Simulation summary

Σ17 (223)[1-10] symmetric tilt grain boundary in fluorite NiSi2; r2SCAN meta-GGA (remark: a lower structure may exist; may depend on the cell's size); d_min(Ni-Ni): 2.56 Å; minimum Ni-Si distance: 2.22 Å; d_min(Si-Si): 2.29 Å
amorphous indium gallium zinc oxide with an atomic ratio of In:Ga:Zn = 1:4:1, O atom (bonded to 2 Ga and 1 Zn; 3.47 Å from the defect) at an O vacancy holding one H (charge -1; as H on metal; the missing O was bonded to 3 Ga; nearest metals Ga at 1.8 Å, Ga at 2.2 Å, Ga at 2.4 Å, Ga at 2.8 Å and Zn at 3.2 Å); LAK on r2SCAN geometries (remark: such values missed their lab check; a learned potential made the glass; it may ionize in a larger cell; metals trap two of the electrons, and in HSE06 such forms are almost never as stable as charge +1); ¹⁷O QCC (C_Q): 4.77 MHz